Calculated properties

When a Ga atom (neighbours O at 1.83, 1.85, 1.89 and 1.90 Å; nearest metal Ga at 2.66 Å; 2.74 Å from the defect) at an O vacancy (charge +2; the missing O was bonded to 1 In, 2 Ga and 1 Zn; nearest metals In at 2.4 Å, Ga at 2.5 Å, Zn at 2.5 Å, Ga at 2.7 Å and Ga at 3.3 Å) in a-InGaZnO<sub>4</sub> at a low density of 5.53 g/cm³ is calculated with r2SCAN (remark: not checked against measurements; a learned potential made the glass; without the cell's charged background, about 0.2 eV higher per unit of positive charge; with the core hole its sign may differ), the Ga 1s BE shift (initial state only) vs. mean Ga BE of the defect-free film is 0.41 eV and the initial-state Ga 1s core-level binding energy shift relative to the same atom in the defect-free structure is 0.52 eV.